Calculations on ZnSiN2 (space group P3m1, No. 156) with PET-OMat-S (machine-learned potential) yield a polycrystalline shear modulus in the Voigt-Reuss-Hill approximation of 89.94 GPa, a Hill-averaged Young's modulus of 227.6 GPa, an elastic stiffness coefficient c11 of 291.2 GPa, an elastic stiffness coefficient c12 of 109.7 GPa, an elastic stiffness coefficient c13 of 75.30 GPa and an elastic stiffness coefficient c33 of 352.2 GPa.

With DFT (PBE), we obtain for Ge5C3 (space group P-43m, No. 215) a polycrystalline shear modulus in the Voigt-Reuss-Hill approximation of 93.59 GPa, a Hill-averaged Young's modulus of 224.4 GPa, a frequency of the highest optical mode at Γ in the computed cell of 593.1 cm^-1, a mixing energy relative to Ge and C in the Fd-3m structure of 602.5 meV per atom, a ν (Hill average) of 0.199 and a theoretical Vickers hardness (Hv, empirical model) of 14.13 GPa.